Calculated properties

Task: estimate the r²SCAN result for the (110) face of Ru2AcB2 (No. 70).
Answer: E_surf 1.63 J/m2

Task: estimate the VASP (PBEsol) result for mercury-doped GaAs (dopant concentration 2×10¹⁶/cm³, strain +0.6%) (remark: the next with an even envelope).
Answer: next-level splitting 18.8 meV